Simulation summary

| crystal | space group | case | theory | remark | result |
|---|---|---|---|---|---|
| La3SbN2 | Pmmn | electrons | HSE06 with spin–orbit coupling | - | thermoelectric power (TEP) at 900 K with doping of 1e+18 per cubic centimetre 11 uV/K; thermoelectric power (TEP) at 900 K with doping of 1e+19 per cubic centimetre -108 uV/K; thermoelectric power (TEP) at 900 K with doping of 1e+20 per cubic centimetre -144 uV/K |
| Gd2W2O9 | P21/c | 300 K | DFT (r2SCAN) | - | κ_lat 2.6 W m⁻¹ K⁻¹; kL (no isotope scattering) 2.7 W m⁻¹ K⁻¹; lattice thermal conductivity κL for 100 nm grains 2.1 W m⁻¹ K⁻¹; lattice thermal diffusivity (D_lat) 1.1 mm²/s; constant-volume volumetric heat capacity ρc_v 2.52 MJ/(m³ K); heat-capacity-weighted mean anharmonic linewidth relative to frequency (%) 2.5 |
| Sr3SiO | Pnma | electrons | r²SCAN with spin–orbit coupling | The undoped crystal's own electrons and holes change the coefficient by 10 μV/K or more up to 10¹⁸ per cm³ at 600 K and up to 10¹⁹ at 900 K, and the second set's often at heavier doping and lower temperature too. Those values hang on the gap, and on giving electrons and holes the same relaxation time. r2SCAN usually makes a gap too narrow. HSE06 gives these bands a gap of 0.71 eV | thermoelectric power (TEP) at 900 K with doping of 1e+18 per cubic centimetre -87 uV/K; thermoelectric power (TEP) at 900 K with doping of 1e+19 per cubic centimetre -310 uV/K; thermoelectric power (TEP) at 900 K with doping of 1e+20 per cubic centimetre -178 uV/K; thermoelectric power (TEP) at 900 K with doping of 1e+21 per cubic centimetre -62 uV/K |
| β-NaFeO2-type cadmium germanium nitride | - | hole carriers | r²SCAN with spin–orbit coupling | - | maximum power factor per unit relaxation time (PF/τ) at room temperature 36 ×10¹⁰ W/(m K² s); maximum power factor per unit relaxation time (PF/τ) at 600 K 54 ×10¹⁰ W/(m K² s); maximum power factor per unit relaxation time (PF/τ) at 900 K 56 ×10¹⁰ W/(m K² s) |
| La2ThS5 | Pnma | 300 K | DFT (r2SCAN) | - | cubic force at classical thermal amplitudes (% of harmonic) 16; percent of heat-carrying phonon scattering due to four-phonon processes 4; wave-like tunneling share of κL in percent 10 |
| AgMgF6 | P-1 | - | DFT (r2SCAN) | - | upper limit of the phonon spectrum 620 cm-1; highest longitudinal-optic mode frequency at the Brillouin zone centre 615 cm-1; centroid of the phonon DOS 283 cm-1; Debye temperature θD from the average phonon frequency 542 K; width of the largest phonon bandgap 25 cm-1; zero-point energy 52.6 meV per atom |
| MnGa4 | Im-3m | Ga 2p photoelectron line, reference: gallium, in space group 64 | DFT (r2SCAN) | - | XPS binding energy referenced to EF 1116.42 eV; core-level ΔEb 0.02 eV; initial-state component of the XPS chemical shift -0.03 eV; relaxation contribution to the binding energy shift 0.05 eV |
| Ba2Cu(AsO4)2 | C2/m | 300 K | DFT (r2SCAN) | - | cubic force at classical thermal amplitudes (% of harmonic) 17; percent of heat-carrying phonon scattering due to four-phonon processes 16; wave-like tunneling share of κL in percent 9 |